At the HSE06 on r2SCAN geometries level, Zn2SnO4 (P4122):Ce_Sn 12.5%, 1.5×10²¹ cm⁻³ (periodically doped with neutral impurities, r2SCAN cell parameters from before doping, excluding SOC) (remark: not checked against measurements) shows a mean energy of the Ce f level in the conduction band (above the valence band edge) of 4.29 eV, a bottom of the Ce f level in the conduction band (above the valence band edge) of 4.04 eV, a top of the Ce f level in the conduction band (above the valence band edge) of 4.50 eV, a filling of the Ce f level in the conduction band of 0.0 % and a share on Ce of the Ce f level in the conduction band of 95 %.